Simulation summary

[MS1] Sn₂GeSi₂ (P1), phosphorus-for-tin substitution (site 2 of 4), 1 out of 12 (remark: doubtful: it includes the strain energy of another functional's geometry): substitution energy E_sub = 0.40 eV